| crystal | space group | case | theory | result |
|---|---|---|---|---|
| Zr3STe5 | P3m1 | -2% biaxial strain in the (0001) plane | PBE+D3(BJ) | lattice constant a 3.758 Å; lattice constant c 19.55 Å; density 6.554 g/cm³; mean distance to the nearest neighbour 2.803 Å; shortest distance from S to its first shell of neighbours 2.547 Å; longest distance from S to its first shell of neighbours 2.547 Å |
| triclinic Ga<sub>6</sub>As<sub>3</sub>PSb<sub>2</sub> | No. 1 | +3% biaxial strain in the (001) plane | PBEsol | lattice constant a 7.278 Å; lattice constant b 7.278 Å; lattice constant c 7.009 Å; density 5.052 g/cm³; mean distance to the nearest neighbour 2.476 Å; shortest distance from As to its first shell of neighbours 2.472 Å |